Computed values

clean Cu(100), one impact of a neutral 25 eV Ar atom, normal incidence, aimed 0.1 Å from the topmost Cu atom, impact parameters 0.10 Å to top-layer Cu and 1.69 Å to Cu lying 1.8 Å below the top, slab temperature 0 K, at maximum force on the projectile
functional: PBEsol on r²SCAN geometries
remark: not checked against measurements; one trajectory, not a mean
potential energy V (zero for the slab at rest with the projectile far away): 15.43 eV

reaction AlI* + H* → Al* + HI* on Al/Cu-terminated θ-CuAl2(101)
functional: rev-vdW-DF2
remark: this method missed its lab check; only an estimate, as no saddle converged
Ea relative to separately adsorbed reactants: 1.80 eV

amorphous InGaZnO4, reaction Ga-O + CH3OH → Ga-OCH3 + H-O of one molecule with one Ga-O bond, at one 1.91 Å bond picked for a low transition state, with the attacked Ga bonded to 5 O, and the leaving O to 2 Ga and 1 In at angles of 104° and 105° to the bond
functional: r²SCAN on r²SCAN+rVV10 geometries
remark: the same calculation in r2SCAN+rVV10 missed its lab check on reaction energies; a learned potential made the glass; other bonds change too; the search is unsure in glasses with a metal
reaction energy ΔE referenced to the isolated molecule and the bare glass, negative if favorable: 1.02 eV

amorphous In-Ga-Zn oxide (In:Ga:Zn = 1:2:1), Ga atom (with a share of the trapped electrons; neighbours O at 1.87, 1.90 and 1.98 Å; nearest metal In at 2.66 Å; 1.6 Å from the defect) at an O vacancy (charge 0; the missing O was bonded to 1 In and 2 Ga; nearest metals Ga at 1.6 Å, In at 1.9 Å, Ga at 2.4 Å, Zn at 2.8 Å and In at 3.6 Å)
functional: HSE06 on r²SCAN geometries
remark: such values missed their lab check; a learned potential made the glass
⁷¹Ga quadrupole coupling C_Q (eQV_zz/h): 22.4 MHz
electric field gradient asymmetry parameter: 0.73